DFT results

| Compound | Space group | Method | Remark | Net magnetic moment [μB per atom] |
|---|---|---|---|---|
| B1 strontium monosulfide | - | hybrid DFT (HSE06) | - | 0.00 |
| KGe3As3 | Pnma | DFT (r2SCAN) | - | 0.00 |
| Mn₆Ga₂C | No. 123 | DFT (r2SCAN) | - | 0.55 |
| Zr₁₅TaO₃₂ | No. 23 | DFT (r2SCAN) | the magnetic order is undecided | 0.02 |